crystal & space group & case & functional & remark & result \\
\hline
bare anatase TiO2(101) & - & etch step F2(g) → F (on 1 O) + F (on 1 Ti) (F2 breaking its F-F bond), 1.16 nm² cell & RPBE//r²SCAN+rVV10 & not checked against measurements & E_ads of the reactant (negative if bound) 0.12 eV; product energy relative to the separated reactants -1.54 eV \\
bare tetragonal SrTiO3(001), SrO-ended & - & ordered monolayer of the thiol C6H6S (R-SH → RS* + H*, R = phenyl, H* on a surface anion), 3.3 molecules per nm², 1 per cell & optB88-vdW on rev-vdW-DF2 geometries & this kind of calculation missed its lab check; such changes were mostly too negative & ΔWF upon coating (vacuum-level offset, band bending not included) 2.95 eV \\
bare In0.5Ga0.5As(110) & - & etch step (*As)2(*AsBr)InBr → the surface without it + InBr(g) (InBr leaving; once the site has reacted with 1 Br2), 1.46 nm² cell & HSE06-D3(BJ)//r²SCAN+rVV10 & not checked against measurements; it's only for a move to another site; the alloy is an ordered stand-in; the saddle may be that of another motion & barrier height 2.38 eV; barrier for the reverse step, starting from the adsorbed products 0.76 eV; overall barrier including desorption (largest rise from any state to a later one) 3.01 eV \\
a free-standing (-111) film of 3 cation layers cut from monoclinic (P21/c) Hf0.5Zr0.5O2 & - & Hf and Zr in alternate planes, with 4 × (O replaced by 2 F) on each face per 44 Å² cell & r²SCAN+rVV10 & not checked against measurements & abs(E_vac(top face) − E_vac(bottom face)) 0.04 eV \\
substitutional N on an O site near the amorphous Al2O3/amorphous InGaZnO4 interface & - & 1.8 Å into the amorphous InGaZnO4 from interface 2, at a site bonded to 2 In + 2 Zn & r²SCAN & one site in one model; includes a wider rearrangement of the stack; not converged with the cell's size; the same calculation in HSE06 missed its lab check & effective correlation energy U for defect charge q = +1 -0.12 eV \\
Ru(acac)2(ads) + O(ads) → Ru(acac)(ads) + CH3C(O)2CHC(CH3)O(ads) on Ru(10-11) & - & acac: acetylacetonate & r²SCAN+rVV10//rev-vdW-DF2 & this method puts whole depositions too far uphill; close to its periodic image, so may depend on the cell's size & energy of reaction with all species adsorbed separately 0.38 eV \\
polar Pca2₁ phase of Hf0.5Zr0.5O2 with 3.12 cat.% Be and compensating vacancies on 1.56% of O sites & - & (111) film at +2% biaxial strain, one quasi-random Zr16Hf15BeO63 cell, uniform polarization reversal with oxygen crossing the cation planes, through Pbcm & DFT-LDA & not checked against measurements & barrier height for polarization switching 159.9 meV per formula unit; ΔE between final and initial polarization states, E_final − E_initial, with dopants kept on their original sites 3.6 meV per formula unit; Psp (half the switching charge along c) 74.6 μC/cm² \\
wurtzite aluminium nitride & - & Zn_{Al}–V_{N} center, net spin 1 μB at charge -1 and 0 μB at charge -2 & DD-r²SCAN & a lower electronic state was found; such barriers missed their lab check, and real ones can be far lower & ΔEb for electron capture, q = -1 (classical, from potential energy curves along the configuration coordinate) 0.02 eV; Marcus barrier for electron capture in charge state -1 0.02 eV \\
gaseous MgClBr & - & name: bromochloromagnesium & binary-encounter-Bethe (BEB) theory on Hartree-Fock orbitals with an ωB97M-V threshold & this method missed its lab check & maximum total electron ionization cross section σ_max 9.90 Å² \\
hexagonal TaSi2 (tantalum disilicide) & #180 & C_{i} migration, in the fastest direction, along [001] & RPBE + harmonic transition-state theory on rescaled r²SCAN geometries and vibrations & not checked against measurements; most of the impurity would be trapped at vacancies, so a measured diffusivity would be lower & base-10 logarithm of the diffusivity D (m²/s) at 100 °C -15.3; base-10 logarithm of the diffusivity D (m²/s) at 400 °C -11.1; base-10 logarithm of the diffusivity D (m²/s) at 800 °C -9.1; diffusion Ea (local Arrhenius slope, 400 °C) 0.70 eV; log₁₀ of the diffusivity prefactor in m²/s at 400 °C -5.8 \\
reaction Cu(acac)2(g) + SiH(CH3)3(g) → Cu(s) + Si(CH3)3(OC(CH3)(CHC(CH3)(O)))(g) + Hacac(g) & - & Hacac: acetylacetone (enol), acac: acetylacetonate & ωB97M(2) with measured sublimation enthalpies & the same calculation in ωB97M-V missed its lab check & change in enthalpy on reaction, ΔH, at 298 K -1.39 eV \\
zinc-blende ZnS & F-43m & Ru on Zn's site & DD-RSH-CAM & - & zero-phonon line energy E_ZPL for capture of a hole by the defect with charge -1 2.73 eV; reorganization energy for hole capture by the q = -1 defect 0.26 eV; mean phonon energy of the q → q + 1 hole-capture transition with q = -1 28 meV; lower bound on the electron–phonon coupling strength (Huang–Rhys S) for hole capture at defect charge -1 9.0; classical activation energy for non-radiative capture of a hole by the defect with charge -1 5.94 eV; luminescence band maximum for radiative capture of a hole by the defect with charge -1 2.47 eV \\
hexagonal gallium mononitride & - & Fe_{Ga}–In_{Ga} center, net spin 5 μB at charge 0 and 4 μB at charge -1, in a metastable form at charge -1 & r²SCAN & one charge would lose its carrier to a band; such values missed their lab check & relaxation energy in charge state 0, from the equilibrium geometry of charge state -1 0.46 eV; Huang–Rhys factor on the q = 0 potential energy surface, starting from the q = -1 structure 7.3; accepting-mode phonon energy ħΩ for charge state 0, along the 0/-1 configuration coordinate 56 meV; relaxation energy in charge state -1, from the equilibrium geometry of charge state 0 0.43 eV; Huang–Rhys factor on the q = -1 potential energy surface, starting from the q = 0 structure 7.0; accepting-mode phonon energy ħΩ for charge state -1, along the 0/-1 configuration coordinate 53 meV \\
one O2 molecule on free-standing graphene with an N_4V_2 defect (a divacancy whose 4 rim atoms are N) & - & - & rev-vdW-DF2 on r²SCAN+rVV10 geometries & r2SCAN+rVV10 missed its lab check on the few such cases measured; the molecule can also react with the sheet & physisorption energy (negative if bound) -0.144 eV \\
theta-Al2O3 & C2/m & interstitial H next to interstitial H, charge +1, spin 1/2, about C1 symmetry & PBEsol on HSE06 geometries & this charge is never the stable one & total aluminum spin population 0.09 electrons; total hydrogen spin population 0.51 electrons; total oxygen spin population 0.41 electrons \\
Cr adatom at a close-packed Al(100) step & - & - & transition-state theory on PBEsol with r²SCAN+rVV10's prefactor & the same calculation in r2SCAN+rVV10 missed its lab check on barriers & ledge-diffusion hop rate per path along the step bottom at 25 °C 1.9e+06 s⁻¹; ledge-diffusion hop rate per path along the step bottom at 100 °C 3.6e+07 s⁻¹; ledge-diffusion hop rate per path along the step bottom at 250 °C 9.9e+08 s⁻¹; ledge-diffusion hop rate per path along the step bottom at 400 °C 6.3e+09 s⁻¹ \\
m-zirconium(IV) oxide & - & La_{Zr}–V_{O} center, charge -2, spin 1/2, on the O site with 3 Zr at a mean 2.09 Å, about C1 symmetry, nucleus: Zr with 6 O at 2.16 to 2.46 Å, with the most spin & PBEsol on HSE06 geometries & - & Voronoi atomic spin population ρ 0.341 electrons \\
amorphous indium gallium zinc oxide with an atomic ratio of In:Ga:Zn = 1:4:1 & - & O atom (bonded to 1 In, 2 Ga and 1 Zn; 3.81 Å from the defect) at interstitial H (charge -1; as a hydroxyl; nearest metals Ga at 2.3 Å, Ga at 2.4 Å, Ga at 2.6 Å, Ga at 2.7 Å and Ga at 2.8 Å) & r²SCAN & such values missed their lab check; a learned potential made the glass; metals trap two of the electrons, and in HSE06 such forms are almost never as stable as charge +1; includes a lasting rearrangement of the glass & ¹⁷O C_Q 3.18 MHz; electric-field-gradient (EFG) asymmetry η 0.55 \\
amorphous indium gallium zinc oxide with an atomic ratio of In:Ga:Zn = 2:1:2 & - & O atom (bonded to 1 In and 2 Ga; 3.64 Å from the defect) at interstitial H (charge +1; as a hydroxyl; nearest metals In at 2.6 Å, Zn at 2.7 Å, In at 2.7 Å, Ga at 2.7 Å and In at 3.0 Å) & r²SCAN & such values missed their lab check; a learned potential made the glass & ¹⁷O C_Q 5.15 MHz; electric-field-gradient (EFG) asymmetry η 0.57 \\
hexagonal Ti (titanium) & #194 & Li_{i} migration & r²SCAN & not checked against measurements; a lower path may be missing; activation energies built on it missed their lab check & migration barrier Em (∥ [001]) 0.20 eV; upper bound on the 3D migration barrier 0.41 eV \\
the gas-phase abstraction Ir(EtCp)(CO)2 + NH2 → Ir(cyclo[C(CHCH3)CHCHCHCH])(CO)2 + NH3 & - & - & ωB97X-D3(BJ) & - & Hirshfeld charge q(Ir) in the first product 0.05 e; N–H internuclear separation for the new bond in the second-listed product 1.01 Å; MBO of the newly formed N–H bond in product 2 1.00; Hirshfeld atomic charge of N in the second reaction product -0.33 e \\
trigonal Ta2N (tantalum heminitride) & #162 & Pt_{i} migration & r²SCAN & - & Bader charge of Pt in the lowest-energy configuration -1.86 e; magnetic moment of Pt in the lowest-energy state 0 μB; ground-state relaxation volume 22.4 Å^3; shortest Pt-Ta distance in the lowest-energy state 2.38 Å \\
amorphous indium gallium zinc oxide with an atomic ratio of In:Ga:Zn = 3:1:2 & - & Zn atom (bonded to 4 O; 3.25 Å from the defect) at an O vacancy (charge 0; the missing O was bonded to 3 In and 1 Ga; nearest metals In at 1.9 Å, In at 2.1 Å, In at 2.3 Å, Ga at 2.9 Å and Zn at 3.3 Å) & r²SCAN & not checked against measurements; a learned potential made the glass; with the core hole its sign may differ & initial-state Zn 1s core-level shift (CLS) from the mean Zn binding energy in the defect-free film -0.32 eV; initial-state ΔBE(Zn 1s) vs. the same atom without the defect -0.24 eV \\
cubic AlSb (aluminium antimonide) & #216 & gold on the aluminum sublattice at the Sb-core 90° Shockley partial dislocation, Burgers vector 1/6⟨112⟩, line along ⟨110⟩, glide plane (111), core structure: glide set, with the double-period reconstruction, one defect per 17.5 Å of line & HSE06 on r²SCAN geometries & the same calculation in r2SCAN missed its lab check in Si; includes the potential of a charged line, which depends on the cell & binding energy to the dislocation (positive = attractive) at a Fermi level 0.31 eV above the VBM 1.04 eV; binding energy to the dislocation (positive = attractive) at a Fermi level 1.01 eV above the VBM 1.21 eV \\
surface reaction Al(C2H5)3* + CuCl* → Al(C2H5)3Cl* + Cu* on an Al/Cu-terminated η2-CuAl(001) slab in the b < c < a axis setting & - & - & r²SCAN+rVV10//rev-vdW-DF2 & the same calculation in rev-vdW-DF2 missed its lab check; only an estimate, as no saddle converged & activation energy Ea (reference: reactants adsorbed separately) 1.08 eV \\
CH3OH* decomposition to CH3O* + H* over Ir(111) in the presence of coadsorbed ethylcyclopentadienyl (EtCp) at 1.9 nm⁻² & - & 1.61 nm² cell & RPBE//rev-vdW-DF2 & - & activation barrier for the back reaction starting from separately adsorbed products 0.85 eV \\
H-substituted anatase TiO2 (I41/amd) ([H] = 1.8×10²¹ cm⁻³, 3.12% of O sites) & - & periodic array of neutral dopants, at the undoped r2SCAN lattice, no spin-orbit coupling & r²SCAN & the same calculation in HSE06 missed its lab check & calculated ΔEg on doping (host-like band edges) 0.168 eV \\
Pt(CH3)2(CO)2 + CH3CH2OH → Pt(CH3CH2O)(CH3)(CO)2 + CH4 (gas-phase protonolysis) & - & - & transition-state theory with Eckart tunneling on PBE0-D3(BJ)//ωB97X-D3(BJ) & the same calculation in ωB97M-V missed its lab check on rates & log10(k∞/cm³ molecule⁻¹ s⁻¹) at 100 °C -36.2; log10(k∞/cm³ molecule⁻¹ s⁻¹) at 200 °C -32.0; log10(k∞/cm³ molecule⁻¹ s⁻¹) at 300 °C -29.1; log10(k∞/cm³ molecule⁻¹ s⁻¹) at 400 °C -27.0 \\
C dangling bond on a C adatom above a subsurface second-layer C, back-bonded to three Si, near the interface of SiO2 with the polar (0001) and (000-1) faces of 4H-SiC & - & 0.5 Å into the amorphous SiO2 from interface 1, the Si face, (0001), of 4H-SiC against SiO2, total charge 0, reaction: among the atoms of C• + H2O, a step that breaks Si-C and O-H and forms C-H & r²SCAN+rVV10 & one path at one site in one model; the start is hardly a minimum; not checked against measurements & energy change of the reaction (products minus reactants) -3.27 eV \\
second transition state in the aqueous cleavage of the Si-Si bond of SiF3-Si(SiH3)2GeH3 (a cluster model of SiGe) by water & - & 3 further explicit waters, in pure water, associative path; at this point: Si-Si breaks and 2 H transfers & B3LYP-D4/C-PCM & - & silicon–silicon separation along the bond to the leaving group 3.249 Å; magnitude of the imaginary wavenumber 111 1/cm \\
hydrolytic Si–N scission mediated by aqueous H3PO4 in a Si(OH)3-NH2 cluster representing silicon nitride & - & 3 further explicit waters, etchant at 1 mol/L, associative path & ωB97M-V/C-PCM//B3LYP-D4 & this method missed its lab check; the change with temperature is unreliable; another of the molecules may react from a side branch more easily; ωB97M-V's Si-N barriers are far below those from measured etch rates & log10 of the Eyring rate constant per bond (s⁻¹) at 80 °C and 1 M etchant 7.0 \\
glassy TiSi2O6 & - & one CH4 molecule, at one cell's bottleneck, in a ring of 1 Ti, 7 Si and 8 O atoms, centred 1.74 Å from the nearest atom of the undisturbed glass, closest contact H to O 2.19 Å & PBE0-D3(BJ) on r²SCAN+rVV10 geometries & not checked against measurements; a learned potential made the glass & energy barrier for permeation from the gas phase to the highest saddle point on the most favourable path through the glass 1.55 eV; diffusion barrier (highest point on the lowest-barrier path through the glass, relative to the lowest-energy site) 1.94 eV \\